Computed values

DFT-HSE06 gives KNa4Br5 in R-3m an E_f of -1.78 eV atom⁻¹.

DFT-r2SCAN gives Ga₆InSb₅As₂ in R3m, no. 160 an E_f of -0.27 eV atom⁻¹.

PET-OMAD-S (machine-learned potential) gives Pt₄V₃Ta in I4/mmm, no. 139 an E_f of -0.60 eV atom⁻¹.

TM predicts that LaIrZn in P-6m2 has an E_f of -0.42 eV atom⁻¹.